- amorphous HfO2 with 6.7 OH per nm², reaction O-H* + HfCl4 → O-HfCl3* + HCl at a full inhibitor layer of imidazole (bound by imidazole + OH* → C3H3N2* + H2O; 3.3 per nm²), 1.19 nm² cell, gas at 10 Pa: transition-state theory on optB88-vdW//r²SCAN+rVV10 (remark: not checked against measurements; an unconfirmed saddle; one patch of a glass that a learned potential made; with estimated vibrations) Arrhenius activation energy for reaction from the adsorbed state (250 °C) 1.28 eV, log10 of the forward rate constant from the adsorbed state (s⁻¹) at 250 °C 0.8, base-10 logarithm of the reverse rate coefficient in s⁻¹ at 250 °C 9.1
- bare TiN(100), reaction C2H5O* → C2H5* + O* at a full inhibitor layer of ethanol (bound by EtOH → C2H5O* + ½ H2; 6.7 per nm²), 1.78 nm² cell: transition-state theory on r²SCAN+rVV10 (remark: this method missed its lab check on layers' densities and losses; with estimated vibrations) Arrhenius activation energy of the forward reaction at 250 °C 1.92 eV, log10(A/s⁻¹) for the forward reaction at 250 °C 13.8, log10 of the forward reaction rate constant in s⁻¹, T = 250 °C -4.7, log10 of the site-normalized forward reaction rate in s⁻¹ at 250 °C, treating the reaction as irreversible -4.7
- amorphous SiO2 with 4.1 OH per 100 Å² of surface, reaction O-[C3H9Si]* + ZrCp(NMe2)3 → O-Zr(C5H5)(NMe2)2* + [C3H9Si]NMe2 (ZrCp(NMe2)3 = (cyclopentadienyl)tris(dimethylamido)zirconium) at a full inhibitor layer of (dimethylamino)trimethylsilane (bound by SiMe3(NMe2) + H* → SiC3H9* + C2H7N; 2.8 per nm²), less one molecule per cell,, in-plane cell area 1.45 nm², pressure of the gas 10 Pa: transition-state theory on rev-vdW-DF2//r²SCAN+rVV10 (remark: not checked against measurements; a higher saddle may lie on the way; a spectator ligand has slipped on or left its metal; from a constrained structure, not a true saddle; one patch of a glass that a learned potential made; the slab has a lower form; with estimated vibrations) log₁₀ of the net reaction rate per surface site (s⁻¹) at 150 °C, side reactions ignored -30.5, log₁₀ of the net reaction rate per surface site (s⁻¹) at 250 °C, side reactions ignored -25.3, log₁₀ of the net reaction rate per surface site (s⁻¹) at 350 °C, side reactions ignored -21.8
- W(110)-(2×1)-O (0.5 ML, threefold hollow sites), reaction Ru(EtCp)2 → C14H17Ru* + H* (by C-H scission, on the surface's metal atoms; Ru(EtCp)2 = bis(ethylcyclopentadienyl)ruthenium) at a full inhibitor layer of (dimethylamino)trimethylsilane (bound by SiMe3(NMe2) → SiC3H9* + C2H6N*; 1.2 per nm²), in-plane cell area 1.70 nm², pressure of the gas 10 Pa: transition-state theory on optB88-vdW//r²SCAN+rVV10 (remark: not checked against measurements; assumes that the H is carried off; with estimated vibrations) log₁₀ of the net reaction rate per surface site (s⁻¹) at 150 °C, side reactions ignored -4.7, log₁₀ of the net reaction rate per surface site (s⁻¹) at 250 °C, side reactions ignored -3.7, log₁₀ of the net reaction rate per surface site (s⁻¹) at 350 °C, side reactions ignored -3.2
- pristine Cu(111), tris(acetylacetonato)rhodium adsorbed, in-plane cell area 1.48 nm², pressure of the gas 10 Pa: transition-state theory on optB88-vdW//r²SCAN+rVV10 (remark: not checked against measurements; a lower, reacted state exists) log10 of the equilibrium fractional coverage by the intact molecule at 250 °C, ignoring reactions -7.9
- pristine Ru(0001), HfCl4 adsorbed on a full inhibitor layer of 1,3-diisopropylimidazol-2-ylidene (bound by IiPr → C9H15N2* + ½ H2; 1.9 per nm²), less one molecule per cell,, surface cell area 1.57 nm²: transition-state theory on rev-vdW-DF2//r²SCAN+rVV10 (remark: not checked against measurements; with estimated vibrations) Arrhenius parameter E_a of molecular desorption at 250 °C 2.68 eV, log10[k_des,mol (s⁻¹)] at 150 °C -14.3, log10[k_des,mol (s⁻¹)] at 250 °C -8.2, log10[k_des,mol (s⁻¹)] at 350 °C -4.1